formula; case; functional; remark; mean electronic dielectric constant
polar orthorhombic (Pca21) ZrO2 with Gd on 18.8% of the cation sites and compensating vacancies on 4.69% of the O sites; stress-free, one quasi-random Zr26Gd6O61 cell; HSE06; "not checked against measurements; the polar phase is strongly distorted; a more distorted form of the stress-free polar phase is lower"; 4.50
P42/nmc-phase HfO2 whose cation sites are 12.5% Dy and whose O sites are 3.12% vacant, the vacancies compensating the dopant; zero stress, one Hf28Dy4O62 special quasirandom structure (SQS); HSE06; "not checked against measurements; the tetragonal cell is distorted, and is tetragonal only on average; the cell is held, and may deform if free"; 4.35
tetragonal P42/nmc ZrO2; variable-cell relaxation to zero stress; r2SCAN+rVV10; not checked against measurements; 5.11
monoclinic (P21/c) HfO2 with Ti on 9.38% of the cation sites; stress-free, one quasi-random Hf29Ti3O64 cell; LDA; not checked against measurements; 5.20
polar orthorhombic (Pca21) HfO2 with Sm on 18.8% of the cation sites and compensating vacancies on 4.69% of the O sites; stress-free, one quasi-random Hf26Sm6O61 cell; LDA; "not checked against measurements; the polar phase is strongly distorted"; 5.00
t-phase ZrO2 (space group P42/nmc) with 12.5 cation% Ti; epitaxial constraint: polar phase (001), biaxial strain -2%, orientation of lowest energy for this phase, 1 SQS, Zr28Ti4O64; r2SCAN+rVV10; not checked against measurements; 5.26
Al-substituted HfO2 in the monoclinic P21/c structure (12.5% of cation sites, filled layer by layer in adjacent planes normal to the polar phase's c axis) with charge-balancing vacancies on 3.12% of the O sublattice; no applied stress or strain, modeled with a Hf28Al4O62 cell; r2SCAN+rVV10; not checked against measurements; 4.35
P42/nmc-phase HfO2 whose cation sites are 12.5% Bi and whose O sites are 3.12% vacant, the vacancies compensating the dopant; zero stress, one Hf28Bi4O62 special quasirandom structure (SQS); HSE06; "not checked against measurements; the tetragonal cell is distorted, and is tetragonal only on average"; 4.63